Calculated properties

DFT (r2SCAN) gives an O atom (neighbours In at 2.08 Å (which has 4 O), In at 2.11 Å (5 O), In at 2.17 Å (6 O)) in amorphous In2O3 (defect-free, quenched sample 7) (remark: not checked against measurements; a learned potential made the glass) an O 1s BE shift (initial state only) vs. mean O BE of the defect-free film of -0.25 eV.
DFT (r2SCAN) gives an O atom (bonded to 3 Ga; 3.55 Å from the defect) at interstitial H (charge -1; as H on metal; nearest metals Ga at 1.6 Å, Ga at 2.3 Å, Ga at 2.6 Å, Ga at 3.0 Å and Ga at 3.2 Å) in a-Ga-Zn-O (cation ratio Ga:Zn = 5:1) (remark: not checked against measurements; a learned potential made the glass; usually not the lowest form at this charge; without the cell's charged background, about 0.2 eV higher per unit of positive charge; with the core hole its sign may differ) an O 1s BE shift (initial state only) vs. mean O BE of the defect-free film of 0.33 eV and an O 1s BE shift (initial state only, same atom, defective minus pristine) of -0.18 eV.
DFT (r2SCAN) gives an O atom (bonded to 4 In; 2.72 Å from the defect) at an O vacancy holding one H (charge +1; as H on metal; the missing O was bonded to 4 In; nearest metals In at 2.2 Å, In at 2.2 Å, In at 2.5 Å, In at 2.6 Å and Ga at 3.6 Å) in a-In-Ga-O (cation ratio In:Ga = 2:1) (remark: not checked against measurements; a learned potential made the glass; without the cell's charged background, about 0.2 eV higher per unit of positive charge; with the core hole its sign may differ) an O 1s BE shift (initial state only) vs. mean O BE of the defect-free film of 0.39 eV and an O 1s BE shift (initial state only, same atom, defective minus pristine) of -0.02 eV.
DFT (r2SCAN) gives an O atom (bonded to 4 In; 2.89 Å from the defect) at an O vacancy (charge 0; the missing O was bonded to 2 In and 2 Zn; nearest metals Zn at 1.6 Å, Zn at 1.7 Å, In at 2.0 Å, In at 2.3 Å and Ga at 3.3 Å) in amorphous phase of In-Ga-Zn-O with 5:1:3 cation stoichiometry (remark: not checked against measurements; a learned potential made the glass; the structure isn't a minimum in HSE06; with the core hole its sign may differ) an O 1s BE shift (initial state only) vs. mean O BE of the defect-free film of 0.38 eV and an O 1s BE shift (initial state only, same atom, defective minus pristine) of 0.12 eV.
DFT (r2SCAN) predicts that an O atom (neighbours Zn at 1.90 Å (which has 4 O), Zn at 1.97 Å (4 O), Zn at 2.00 Å (4 O), Zn at 2.09 Å (5 O); 3.06 Å from the defect) at an O vacancy with one H 4.0 Å away (charge -1; as H on metal; the missing O was bonded to 2 Ga and 2 Zn; the metals nearest to the vacant site are Ga at 1.3 Å, Zn at 1.8 Å, Zn at 2.0 Å, Zn at 3.1 Å and Ga at 3.6 Å) in amorphous phase of In-Ga-Zn-O with 1:3:6 cation stoichiometry (remark: not checked against measurements; a learned potential made the glass; metals trap two of the electrons, and in HSE06 such forms are almost never as stable as charge +1; includes a lasting rearrangement of the glass; without the cell's charged background, about 0.2 eV higher per unit of positive charge; with the core hole its sign may differ) has an O 1s BE shift (initial state only) vs. mean O BE of the defect-free film of -0.06 eV and an O 1s BE shift (initial state only, same atom, defective minus pristine) of 0.80 eV.
DFT (r2SCAN) predicts that an O atom (bonded to 2 Ga and 1 Zn; to 2 Ga and 2 Zn without the defect; 2.22 Å from the defect) at an O vacancy (charge +2; the missing O was bonded to 2 Ga and 1 Zn; nearest metals Ga at 2.2 Å, Zn at 2.5 Å, Ga at 2.9 Å, Ga at 3.0 Å and Ga at 3.2 Å) in amorphous phase of In-Ga-Zn-O with 1:4:1 cation stoichiometry (remark: not checked against measurements; a learned potential made the glass; includes a lasting rearrangement of the glass; without the cell's charged background, about 0.2 eV higher per unit of positive charge; with the core hole its sign may differ) has an O 1s BE shift (initial state only) vs. mean O BE of the defect-free film of 0.68 eV and an O 1s BE shift (initial state only, same atom, defective minus pristine) of 0.32 eV.
DFT (r2SCAN) gives an O atom (bonded to 1 Ga and 3 Zn; 3.04 Å from the defect) at interstitial H (charge -1; as a hydroxyl; nearest metals Ga at 2.2 Å, Ga at 2.5 Å, Zn at 2.6 Å, Zn at 2.6 Å and Zn at 2.9 Å) in a-Ga-Zn-O (cation ratio Ga:Zn = 1:5) (remark: not checked against measurements; a learned potential made the glass; it may ionize in a larger cell; metals trap two of the electrons, and in HSE06 such forms are almost never as stable as charge +1; without the cell's charged background, about 0.2 eV higher per unit of positive charge; with the core hole its sign may differ) an O 1s BE shift (initial state only) vs. mean O BE of the defect-free film of 0.61 eV and an O 1s BE shift (initial state only, same atom, defective minus pristine) of -0.03 eV.
DFT (r2SCAN) predicts that an O atom (bonded to 2 In and 1 Ga; 3.28 Å from the defect) at interstitial H (charge -1; as a hydroxyl; nearest metals Zn at 2.3 Å, Ga at 2.5 Å, In at 2.7 Å, In at 3.0 Å and Ga at 3.1 Å) in amorphous phase of In-Ga-Zn-O with 2:3:1 cation stoichiometry (remark: not checked against measurements; a learned potential made the glass; it may ionize in a larger cell; metals trap two of the electrons, and in HSE06 such forms are almost never as stable as charge +1; includes a lasting rearrangement of the glass; without the cell's charged background, about 0.2 eV higher per unit of positive charge; with the core hole its sign may differ) has an O 1s BE shift (initial state only) vs. mean O BE of the defect-free film of -0.10 eV and an O 1s BE shift (initial state only, same atom, defective minus pristine) of 0.12 eV.
DFT (r2SCAN) predicts that an O atom (bonded to 3 In; 3.32 Å from the defect) at an O vacancy holding one H (charge +1; as H on metal; the missing O was bonded to 3 In and 1 Zn; nearest metals In at 2.2 Å, In at 2.3 Å, Zn at 2.7 Å, In at 2.7 Å and Zn at 3.6 Å) in amorphous phase of In-Ga-Zn-O with 10:1:1 cation stoichiometry (remark: not checked against measurements; a learned potential made the glass; without the cell's charged background, about 0.2 eV higher per unit of positive charge; with the core hole its sign may differ) has an O 1s BE shift (initial state only) vs. mean O BE of the defect-free film of -0.42 eV and an O 1s BE shift (initial state only, same atom, defective minus pristine) of 0.03 eV.
DFT (r2SCAN) predicts that an O atom (bonded to 4 Zn; 2.87 Å from the defect) at interstitial H (charge -1; as H on metal; nearest metals Zn at 1.7 Å, Zn at 1.8 Å, Zn at 2.2 Å, Zn at 2.7 Å and Zn at 2.7 Å) in amorphous In-Zn oxide (In:Zn = 1:5) (remark: not checked against measurements; a learned potential made the glass; usually not the lowest form at this charge; without the cell's charged background, about 0.2 eV higher per unit of positive charge; with the core hole its sign may differ) has an O 1s BE shift (initial state only) vs. mean O BE of the defect-free film of -0.28 eV and an O 1s BE shift (initial state only, same atom, defective minus pristine) of -0.31 eV.
DFT (r2SCAN) gives an O atom (bonded to 1 Ga and 2 Zn; 2.89 Å from the defect) at an O vacancy (charge +2; the missing O was bonded to 3 Ga; nearest metals Ga at 2.7 Å, Ga at 2.7 Å, Ga at 3.3 Å, Zn at 3.3 Å and Ga at 3.3 Å) in amorphous Ga-Zn oxide (Ga:Zn = 2:1) (remark: not checked against measurements; a learned potential made the glass; without the cell's charged background, about 0.2 eV higher per unit of positive charge; with the core hole its sign may differ) an O 1s BE shift (initial state only) vs. mean O BE of the defect-free film of -0.53 eV and an O 1s BE shift (initial state only, same atom, defective minus pristine) of -0.27 eV.
DFT (r2SCAN) gives an O atom (bonded to 1 In and 2 Ga; 2.71 Å from the defect) at interstitial H (charge -1; as a hydroxyl; nearest metals Ga at 2.6 Å, Ga at 2.6 Å, Ga at 2.8 Å, Ga at 2.8 Å and In at 3.0 Å) in a-In-Ga-O (cation ratio In:Ga = 1:5) (remark: not checked against measurements; a learned potential made the glass; the structure isn't a minimum in HSE06; metals trap two of the electrons, and in HSE06 such forms are almost never as stable as charge +1; includes a lasting rearrangement of the glass; without the cell's charged background, about 0.2 eV higher per unit of positive charge; with the core hole its sign may differ) an O 1s BE shift (initial state only) vs. mean O BE of the defect-free film of -0.16 eV and an O 1s BE shift (initial state only, same atom, defective minus pristine) of 0.30 eV.
DFT (r2SCAN) predicts that an O atom (bonded to 1 In and 2 Ga; 3.21 Å from the defect) at interstitial H (charge -1; as a hydroxyl; nearest metals Ga at 2.6 Å, In at 2.7 Å, In at 2.7 Å, Zn at 2.8 Å and Zn at 2.8 Å) in amorphous phase of In-Ga-Zn-O with 3:1:2 cation stoichiometry (remark: not checked against measurements; a learned potential made the glass; metals trap two of the electrons, and in HSE06 such forms are almost never as stable as charge +1; includes a lasting rearrangement of the glass; without the cell's charged background, about 0.2 eV higher per unit of positive charge; with the core hole its sign may differ) has an O 1s BE shift (initial state only) vs. mean O BE of the defect-free film of 0.67 eV and an O 1s BE shift (initial state only, same atom, defective minus pristine) of -0.07 eV.
DFT (r2SCAN) predicts that an O atom (bonded to 1 Ga and 3 Zn; 3.33 Å from the defect) at interstitial H (charge +1; as a hydroxyl; nearest metals Zn at 2.4 Å, Zn at 2.5 Å, Zn at 2.5 Å, Ga at 3.0 Å and Zn at 3.0 Å) in a-Ga-Zn-O (cation ratio Ga:Zn = 1:1) (remark: not checked against measurements; a learned potential made the glass; without the cell's charged background, about 0.2 eV higher per unit of positive charge; with the core hole its sign may differ) has an O 1s BE shift (initial state only) vs. mean O BE of the defect-free film of 0.49 eV and an O 1s BE shift (initial state only, same atom, defective minus pristine) of 0.33 eV.
DFT (r2SCAN) predicts that an O atom (bonded to 1 Ga and 3 Zn; 3.01 Å from the defect) at an O vacancy with one H 2.4 Å away (charge -1; as H on metal; the missing O was bonded to 1 In, 1 Ga and 2 Zn; the metals nearest to the vacant site are In at 1.7 Å, In at 1.9 Å, Ga at 2.5 Å, In at 2.5 Å and In at 3.4 Å) in amorphous In-Ga-Zn oxide (In:Ga:Zn = 3:2:1) (remark: not checked against measurements; a learned potential made the glass; it may ionize in a larger cell; metals trap two of the electrons, and in HSE06 such forms are almost never as stable as charge +1; without the cell's charged background, about 0.2 eV higher per unit of positive charge; with the core hole its sign may differ) has an O 1s BE shift (initial state only) vs. mean O BE of the defect-free film of 0.25 eV and an O 1s BE shift (initial state only, same atom, defective minus pristine) of 0.26 eV.
DFT (r2SCAN) gives an O atom (bonded to 3 Ga; 3.88 Å from the defect) at an O vacancy holding two H (charge +2; as one H on metal and a hydroxyl; the missing O was bonded to 3 Ga; nearest metals Ga at 1.7 Å, Ga at 2.1 Å, Ga at 2.9 Å, Ga at 3.3 Å and Ga at 3.4 Å) in amorphous Ga2O3 (remark: not checked against measurements; a learned potential made the glass; without the cell's charged background, about 0.2 eV higher per unit of positive charge; with the core hole its sign may differ) an O 1s BE shift (initial state only) vs. mean O BE of the defect-free film of 0.20 eV and an O 1s BE shift (initial state only, same atom, defective minus pristine) of 0.35 eV.
DFT (r2SCAN) predicts that an O atom (bonded to 1 In, 1 Ga and 2 Zn; 2.89 Å from the defect) at an O vacancy holding two H (charge +2; as one H on metal and a hydroxyl; the missing O was bonded to 2 Ga and 2 Zn; nearest metals Zn at 1.5 Å, Ga at 1.9 Å, Zn at 2.2 Å, Ga at 2.3 Å and Ga at 3.3 Å) in amorphous phase of In-Ga-Zn-O with 1:3:2 cation stoichiometry (remark: not checked against measurements; a learned potential made the glass; without the cell's charged background, about 0.2 eV higher per unit of positive charge; with the core hole its sign may differ) has an O 1s BE shift (initial state only) vs. mean O BE of the defect-free film of 0.31 eV and an O 1s BE shift (initial state only, same atom, defective minus pristine) of -0.27 eV.
DFT (r2SCAN) predicts that an O atom (bonded to 2 Ga and 1 Zn; to 1 Ga and 2 Zn without the defect; 2.76 Å from the defect) at interstitial H (charge -1; as H on metal; nearest metals Ga at 1.6 Å, Zn at 1.9 Å, Zn at 3.1 Å, In at 3.2 Å and In at 3.3 Å) in amorphous phase of In-Ga-Zn-O with 2:1:3 cation stoichiometry (remark: not checked against measurements; a learned potential made the glass; usually not the lowest form at this charge; includes a lasting rearrangement of the glass; without the cell's charged background, about 0.2 eV higher per unit of positive charge; with the core hole its sign may differ) has an O 1s BE shift (initial state only) vs. mean O BE of the defect-free film of -0.24 eV and an O 1s BE shift (initial state only, same atom, defective minus pristine) of 0.21 eV.
DFT (r2SCAN) predicts that an O atom (bonded to 2 Ga and 2 Zn; 3.25 Å from the defect) at an O vacancy holding one H (charge -1; as H on metal; the missing O was bonded to 1 In, 1 Ga and 1 Zn; nearest metals Ga at 1.6 Å, Zn at 1.7 Å, In at 2.5 Å, Zn at 3.2 Å and Ga at 3.2 Å) in amorphous phase of In-Ga-Zn-O with 1:2:1 cation stoichiometry (remark: not checked against measurements; a learned potential made the glass; metals trap two of the electrons, and in HSE06 such forms are almost never as stable as charge +1; without the cell's charged background, about 0.2 eV higher per unit of positive charge; with the core hole its sign may differ) has an O 1s BE shift (initial state only) vs. mean O BE of the defect-free film of 0.20 eV and an O 1s BE shift (initial state only, same atom, defective minus pristine) of -0.37 eV.
DFT (r2SCAN) gives an O atom (bonded to 2 Ga and 1 Zn; 3.54 Å from the defect) at an O vacancy (charge +2; the missing O was bonded to 1 Ga and 3 Zn; nearest metals Zn at 2.1 Å, Zn at 2.3 Å, Ga at 2.9 Å, Zn at 2.9 Å and Zn at 3.4 Å) in amorphous phase of In-Ga-Zn-O with 1:1:2 cation stoichiometry (remark: not checked against measurements; a learned potential made the glass; without the cell's charged background, about 0.2 eV higher per unit of positive charge; with the core hole its sign may differ) an O 1s BE shift (initial state only) vs. mean O BE of the defect-free film of 0.03 eV and an O 1s BE shift (initial state only, same atom, defective minus pristine) of 0.12 eV.
DFT (r2SCAN) gives an O atom (neighbours Ga at 1.85 Å (which has 4 O), Ga at 1.87 Å (4 O), Ga at 2.01 Å (5 O); 1.96 Å from the defect) at an O vacancy with one H 3.4 Å away (charge +1; as H on metal; the missing O was bonded to 1 In and 3 Ga; the metals nearest to the vacant site are Ga at 1.8 Å, Ga at 2.0 Å, Ga at 2.2 Å, In at 2.7 Å and Ga at 3.3 Å) in a-In-Ga-O (cation ratio In:Ga = 1:2) (remark: not checked against measurements; a learned potential made the glass; without the cell's charged background, about 0.2 eV higher per unit of positive charge; with the core hole its sign may differ) an O 1s BE shift (initial state only) vs. mean O BE of the defect-free film of 0.52 eV and an O 1s BE shift (initial state only, same atom, defective minus pristine) of 0.67 eV.
DFT (r2SCAN) gives an O atom (bonded to 1 In and 3 Zn; 3.66 Å from the defect) at an O vacancy (charge +2; the missing O was bonded to 2 In and 2 Zn; nearest metals In at 2.4 Å, Zn at 2.5 Å, Zn at 2.7 Å, In at 2.8 Å and Zn at 2.9 Å) in a-In-Zn-O (cation ratio In:Zn = 1:2) (remark: not checked against measurements; a learned potential made the glass; includes a lasting rearrangement of the glass; without the cell's charged background, about 0.2 eV higher per unit of positive charge; with the core hole its sign may differ) an O 1s BE shift (initial state only) vs. mean O BE of the defect-free film of -0.01 eV and an O 1s BE shift (initial state only, same atom, defective minus pristine) of -0.19 eV.
DFT (r2SCAN) gives an O atom (bonded to 1 In and 2 Ga; 3.37 Å from the defect) at interstitial H (charge +1; as a hydroxyl; nearest metals In at 2.5 Å, Ga at 2.6 Å, Zn at 2.6 Å, In at 2.6 Å and In at 2.7 Å) in amorphous In-Ga-Zn oxide (In:Ga:Zn = 3:1:1) (remark: not checked against measurements; a learned potential made the glass; without the cell's charged background, about 0.2 eV higher per unit of positive charge; with the core hole its sign may differ) an O 1s BE shift (initial state only) vs. mean O BE of the defect-free film of 0.07 eV and an O 1s BE shift (initial state only, same atom, defective minus pristine) of 0.23 eV.
DFT (r2SCAN) predicts that an O atom (bonded to 2 In and 1 Zn; 3.32 Å from the defect) at interstitial H (charge +1; as a hydroxyl; nearest metals In at 2.6 Å, In at 2.6 Å, In at 2.9 Å, In at 3.4 Å and In at 3.5 Å) in a-In-Zn-O (cation ratio In:Zn = 2:1) (remark: not checked against measurements; a learned potential made the glass; without the cell's charged background, about 0.2 eV higher per unit of positive charge; with the core hole its sign may differ) has an O 1s BE shift (initial state only) vs. mean O BE of the defect-free film of -0.46 eV and an O 1s BE shift (initial state only, same atom, defective minus pristine) of 0.04 eV.
DFT (r2SCAN) predicts that an O atom (bonded to 3 In and 1 Ga; 2.87 Å from the defect) at an O vacancy holding one H (charge +1; as H on metal; the missing O was bonded to 1 In and 2 Ga; nearest metals Ga at 1.6 Å, In at 2.2 Å, Ga at 2.8 Å, In at 3.4 Å and Ga at 3.6 Å) in a-In-Ga-O (cation ratio In:Ga = 1:1) (remark: not checked against measurements; a learned potential made the glass; includes a lasting rearrangement of the glass; without the cell's charged background, about 0.2 eV higher per unit of positive charge; with the core hole its sign may differ) has an O 1s BE shift (initial state only) vs. mean O BE of the defect-free film of 0.89 eV and an O 1s BE shift (initial state only, same atom, defective minus pristine) of 0.08 eV.
DFT (r2SCAN) gives an O atom (bonded to 3 In; 3.73 Å from the defect) at interstitial H (charge -1; as H on metal; nearest metals Zn at 1.7 Å, In at 2.0 Å, Zn at 2.5 Å, Zn at 3.2 Å and In at 3.3 Å) in amorphous In-Zn oxide (In:Zn = 5:1) (remark: not checked against measurements; a learned potential made the glass; usually not the lowest form at this charge; without the cell's charged background, about 0.2 eV higher per unit of positive charge; with the core hole its sign may differ) an O 1s BE shift (initial state only) vs. mean O BE of the defect-free film of -0.49 eV and an O 1s BE shift (initial state only, same atom, defective minus pristine) of 0.00 eV.
DFT (r2SCAN) predicts that an O atom (bonded to 3 In and 1 Ga; to 3 In without the defect; 3.83 Å from the defect) at interstitial H (charge -1; as a hydroxyl; nearest metals In at 2.5 Å, In at 2.7 Å, In at 2.8 Å, In at 3.2 Å and In at 3.3 Å) in amorphous phase of In-Ga-Zn-O with 4:1:1 cation stoichiometry (remark: not checked against measurements; a learned potential made the glass; metals trap two of the electrons, and in HSE06 such forms are almost never as stable as charge +1; includes a lasting rearrangement of the glass; without the cell's charged background, about 0.2 eV higher per unit of positive charge; with the core hole its sign may differ) has an O 1s BE shift (initial state only) vs. mean O BE of the defect-free film of -0.18 eV and an O 1s BE shift (initial state only, same atom, defective minus pristine) of 0.01 eV.
DFT (r2SCAN) predicts that an O atom (bonded to 1 In, 1 Ga and 1 Zn; 3.34 Å from the defect) at an O vacancy holding one H (charge -1; as H on metal; the missing O was bonded to 1 In, 1 Ga and 1 Zn; nearest metals Ga at 1.7 Å, Zn at 1.7 Å, In at 2.4 Å, Ga at 2.6 Å and In at 2.9 Å) in amorphous InGaZnO4 (remark: not checked against measurements; a learned potential made the glass; it may ionize in a larger cell; metals trap two of the electrons, and in HSE06 such forms are almost never as stable as charge +1; without the cell's charged background, about 0.2 eV higher per unit of positive charge; with the core hole its sign may differ) has an O 1s BE shift (initial state only) vs. mean O BE of the defect-free film of -0.65 eV and an O 1s BE shift (initial state only, same atom, defective minus pristine) of -0.38 eV.
DFT (r2SCAN) gives an O atom (bonded to 1 Ga and 3 Zn; 3.36 Å from the defect) at interstitial H (charge -1; as a hydroxyl; nearest metals Ga at 2.5 Å, Zn at 2.6 Å, Zn at 2.7 Å, Zn at 2.8 Å and Ga at 2.8 Å) in amorphous Ga-Zn oxide (Ga:Zn = 1:2) (remark: not checked against measurements; a learned potential made the glass; metals trap two of the electrons, and in HSE06 such forms are almost never as stable as charge +1; without the cell's charged background, about 0.2 eV higher per unit of positive charge; with the core hole its sign may differ) an O 1s BE shift (initial state only) vs. mean O BE of the defect-free film of 0.22 eV and an O 1s BE shift (initial state only, same atom, defective minus pristine) of 0.04 eV.
DFT (r2SCAN) predicts that an O atom (bonded to 1 In and 2 Zn; 3.53 Å from the defect) at an O vacancy holding one H (charge -1; as H on metal; the missing O was bonded to 1 In, 1 Ga and 1 Zn; nearest metals Ga at 1.5 Å, Zn at 1.9 Å, In at 2.0 Å, Zn at 3.4 Å and Zn at 3.7 Å) in amorphous phase of In-Ga-Zn-O with 2:1:2 cation stoichiometry (remark: not checked against measurements; a learned potential made the glass; it may ionize in a larger cell; metals trap two of the electrons, and in HSE06 such forms are almost never as stable as charge +1; without the cell's charged background, about 0.2 eV higher per unit of positive charge; with the core hole its sign may differ) has an O 1s BE shift (initial state only) vs. mean O BE of the defect-free film of -0.42 eV and an O 1s BE shift (initial state only, same atom, defective minus pristine) of -0.04 eV.